surface of amorphous InGaZnO4, initially bare, where 0.9 O per nm² are each replaced by 2 F, recoil ejection of InF from the surface, kick along the outward normal to the group InF as a whole with ligands that it shared with its neighbours, which has 3 In-O and 1 F-Ga bonds to the surface and whose In lies 1.10 Å below the highest atom, 1.16 nm² cell at 0 K, one trajectory after a recoil of 13.1 eV by r²SCAN molecular dynamics (remark: a learned potential made the glass) → peak restoring force F_max on InF 4.91 eV/Å, InF displacement along the outward normal at peak force 1.53 Å, θ of ejected InF (from the normal, on clearing the surface) 48 °, parallel kinetic energy E_∥ of InF on clearing the surface 0.77 eV, internal kinetic energy E_kin,int of InF on clearing the surface 0.08 eV, slab kinetic energy as InF clears the surface 2.80 eV
bare β-Ga2O3(010), ordered monolayer of the carboxylic acid C5H10O2 (R-COOH → RCOO* + H*, R = butyl, H* on a surface anion), 2.91 molecules per nm², 2 per cell by optB88-vdW on rev-vdW-DF2 geometries (remark: this kind of calculation missed its lab check; such changes were mostly too negative) → change in work function after coating, taken as the vacuum-level step with band bending neglected -1.69 eV
fluorinated anatase TiO2(101), with 5.2 terminal F and 5.2 bridging F per nm², O atom (in Cl2MoO2; bonded to Mo) of reacted MoO2Cl2 (turned into Cl2FMoO2 (with F from the slab, on F and Ti)), adsorption density 0.86 nm⁻² by r²SCAN on r²SCAN+rVV10 geometries (remark: other products may be lower) → atoms-in-molecules (AIM) charge on O in the ground state -0.64 e, Q_Bader of O (final state, incl. core-hole charge) -0.44 e, Bader electrons gained by the adsorbate upon core-hole creation (overestimates the charge transfer) 0.29
EtCp/Ir(100), cell cross-section 1.86 nm^2 by r²SCAN+rVV10//rev-vdW-DF2 (remark: not checked against measurements) → average formation energy per adsorbate at a coverage of 0.5 nm⁻², relative to gas-phase CH4 and H2 4.36 eV, average formation energy per adsorbate at a coverage of 1.1 nm⁻², relative to gas-phase CH4 and H2 4.41 eV, average formation energy per adsorbate at a coverage of 1.6 nm⁻², relative to gas-phase CH4 and H2 4.45 eV, average formation energy per adsorbate at a coverage of 2.1 nm⁻², relative to gas-phase CH4 and H2 4.50 eV, average formation energy per adsorbate at a coverage of 2.7 nm⁻², relative to gas-phase CH4 and H2 4.59 eV
2H-molybdenum diselenide, Sc incorporated on the Mo sublattice, chemical potentials referenced to the elemental phases by r²SCAN+rVV10 with HSE06 band edges (remark: not checked against measurements) → midgap formation energy -0.56 eV, lowest-formation-energy charge state at midgap -1 e
bare (100) face of TiN, surface Ti atom (bonded to 5 N, and to O of the adsorbate; 0.1 Å below the adsorbate-free surface's top heavy atom; one of 3 alike) beside intact adsorbed Si(nPr)(OMe)3, adsorption density 0.56 nm⁻² by r²SCAN ΔSCF on r²SCAN+rVV10 geometries (remark: its lab check passed, but had no case like this; its calibration, in a metal, may not carry over) → Ti 2p3/2 core-level binding energy relative to E_F (calibrated against one experimental peak) 454.90 eV
Pd3Be (Cmcm), averaged over orientations, single crystal with fully diffuse surfaces by PBEsol + a Boltzmann size-effect model (remark: not checked against measurements; its bulk resistivity comes from a calculation that missed its lab check) → resistivity of a 5 nm wide square wire at 295 K 32.5 μΩ-cm, resistivity of a 10 nm wide square wire at 295 K 19.9 μΩ-cm, resistivity of a 20 nm wide square wire at 295 K 13.4 μΩ-cm, resistivity of a 50 nm wide square wire at 295 K 9.52 μΩ-cm
Ti5Si3(0001) (Si/Ti termination) with a cyclopentadienyl adlayer, cell cross-section 1.44 nm^2 by optB88-vdW//rev-vdW-DF2 (remark: not checked against measurements; the program warned about an electronic state) → average formation energy per adsorbate at a coverage of 0.7 nm⁻², relative to gas-phase CH4 and H2 3.76 eV, average formation energy per adsorbate at a coverage of 1.4 nm⁻², relative to gas-phase CH4 and H2 3.78 eV
ZnTe:Cu (F-43m, N_Cu = 5.6×10²⁰ cm⁻³, 3.12% of Zn sites), ordered array of charge-neutral dopants, undoped lattice constants from r2SCAN+rVV10 by DFT (r2SCAN) (remark: not checked against measurements) → change in Fermi level penetration into the valence band caused by the spin–orbit interaction (undoped host, rigid-band model, matched hole concentration) 0.132 eV
amorphous ternary oxide containing indium and zinc in a mole ratio of 1 to 5, O atom (bonded to 4 Zn; 3.34 Å from the defect) at an O vacancy (charge 0; the missing O was bonded to 2 In and 2 Zn; nearest metals In at 1.7 Å, Zn at 1.9 Å, Zn at 2.1 Å, In at 2.9 Å and Zn at 3.2 Å) by DFT (r2SCAN) (remark: not checked against measurements; a learned potential made the glass; it may ionize in a larger cell; with the core hole its sign may differ) → O 1s binding energy shift in the initial-state approximation, relative to the O mean in the pristine film 0.09 eV, O 1s BE shift (initial state only, same atom, defective minus pristine) -0.01 eV
α-cristobalite SiO2(101) slab with 4.9 single Si–OH groups per square nanometer of surface, reaction O-H* + BCl3 + NMe3 → O-BCl2* + NMe3·HCl (first ligand exchange), slab area 1.63 nm² per cell by transition-state theory on HSE06-D3(BJ)//r²SCAN+rVV10 with a ωB97M-V cluster correction (remark: r2SCAN+rVV10 missed its lab check on barriers; a higher saddle may lie on the way; other bonds change too) → base-10 log of the elementary-step rate constant, in s⁻¹, from the adsorbed initial state at 100 °C 2.8, base-10 log of the elementary-step rate constant, in s⁻¹, from the adsorbed initial state at 200 °C 5.3, base-10 log of the elementary-step rate constant, in s⁻¹, from the adsorbed initial state at 300 °C 6.9, base-10 log of the elementary-step rate constant, in s⁻¹, from the adsorbed initial state at 400 °C 8.0
alpha-Al2O3 (R-3c), interstitial Ag, charge +2, spin 1/2, about Ci symmetry, nucleus: Ag with 6 O at 2.07 to 2.18 Å and 2 Al at 2.30 Å, part of the defect and with the most spin by DD-PBE0 on HSE06 geometries (remark: transition-metal guests' couplings missed their lab check; the orbital term is left out, and may be large) → silver-107 anisotropic hyperfine interaction parameter b (with A∥ = a + 2b) 33.8 MHz